## Si: the Si(001) surface with 4 Cl added and 2 Si removed, structure d079f7
r2SCAN results
energy relative to the starting structure: -1.06 eV

## HfO2: polar orthorhombic HfO2 with 1 H added, in charge state +1, structure bc008b
PBEsol results
energy relative to the starting structure: -0.85 eV

## SiC: 4H-SiC with 2 Al, 1 C and 1 N added, and 2 Si removed, in charge state −2, structure 50d97c
PBEsol results
energy relative to the starting structure: -3.61 eV

## GaN: GaN with 3 F added and 1 Ga removed, in charge state +1, structure e987ab
r2SCAN results
energy relative to the starting structure: -0.52 eV

## Al2O3: α-Al2O3 with 1 Hf and 1 Mg added, and 3 Al removed, in charge state −1, structure 62f9b3
PBEsol results
energy relative to the starting structure: 1.06 eV

## AlN: AlN with 1 C and 2 O added, and 2 N removed, structure aca7c9
PBEsol results
energy relative to the starting structure: -1.54 eV

## ZrO2: monoclinic ZrO2 with 1 N and 3 H added, and 2 O removed, in charge state +2, structure b7592f
r2SCAN results
energy relative to the starting structure: -4.85 eV

## SiO2: α-quartz with 1 O and 3 H added, and 1 Si removed, structure 74a153
PBEsol results
energy relative to the starting structure: -0.32 eV

## BN: monolayer hexagonal BN with 2 C and 1 Si added, and 1 B and 1 N removed, structure 682ea1
r2SCAN results
energy relative to the starting structure: -1.11 eV

## Cu: the Cu(111) surface with 3 O and 3 H added, structure d43ec9
r2SCAN results
energy relative to the starting structure: -4.12 eV